Formula	Space group	Method	per-atom electron population of the occupied Zr(4d) states	Zr 4d-band center vs. EF (occupied states) [eV]	per-atom electron population of the occupied Ga(4s) states	Ga 4s-band center vs. EF (occupied states) [eV]	per-atom electron population of the occupied Ga(4p) states	Ga 4p-band center vs. EF (occupied states) [eV]
cubic Zr-Ga-Sn compound Zr6GaSn	Pm-3	r2SCAN	3.1	-1.50	1.2	-6.71	2.6	-2.20